DFT results

a t-HfO$_{2}$ (101) slab in vacuum (P42/nmc, 5 cation layers) (indexed on a 3.6 × 3.6 × 5.2 Å cell, bare) was studied in r2SCAN+rVV10 (remark: not checked against measurements; it may have no barrier to the lower form; only metastable), where its γ$_{surf}$ (mean of both faces) equals 1.56 J m⁻², its energy measured from that of the bulk P21/c monoclinic structure equals 562.2 meV per cation, its ΔE above the lowest-energy configuration found for the same film equals 26 meV per cation and its abs. face-to-face vacuum-level offset equals 0.00 eV. Within r2SCAN on r2SCAN+rVV10 geometries, a free-standing (001)-cut membrane of rutile-structured SnO$_{2}$ (P42/mnm) comprising 11 cationic layers (bare) (remark: not checked against measurements) is found to have a γ$_{surf}$ (mean of both faces) of 2.15 J m⁻², a formation energy from the bulk rutile polymorph (P42/mnm) of 548.8 meV per cation and an abs. face-to-face vacuum-level offset of 0.00 eV. a free-standing (010) slab of polar orthorhombic (Pca21) ZrO$_{2}$ with 7 cation layers (polar axis c, bare) was studied in LDA on r2SCAN+rVV10 geometries (remark: not checked against measurements), where its γ$_{surf}$ (mean of both faces) equals 2.06 J m⁻², its energy measured from that of the bulk P21/c monoclinic structure equals 533.4 meV per cation, its parent bulk phase energy with the monoclinic (P21/c) bulk set to zero equals 40.1 meV per cation and its abs. face-to-face vacuum-level offset equals 0.14 eV. Within HSE06 on r2SCAN+rVV10 geometries, a freestanding (100) film of orthorhombic TiO$_{2}$ (brookite, space group Pbca) with a thickness of 6 cation layers (indexed on a 9.2 × 5.4 × 5.1 Å cell, with 1 × (O replaced by NH) on each face per 28 Å² cell) (remark: not checked against measurements) is found to have a γ$_{surf}$ (mean of both faces, relative to the crystal and free NH3 and H2O at 0 K) of 1.63 J m⁻² and a surface functionalization energy per O replaced by NH (from the bare film, reactant NH$_{3}$, byproduct H$_{2}$O, negative if downhill) of 1.121 eV.